DFT results

K2MgCl4 (I4/mmm); r2SCAN meta-GGA; energy gain upon hole self-trapping: 1.11 eV; hole polaron level depth (ε_pol − E_VBM): 3.03 eV
RhCu₄Zn(131) slab (Cmmm); RPBE; E_ad of C using RPBE: 2.85 eV
LiPtSn2 (Fm-3m); r2SCAN meta-GGA; cell volume per atom: 18.9 Å³/atom
BaAuGa (P213), (100) surface; r2SCAN meta-GGA; work function Φ: 2.75 eV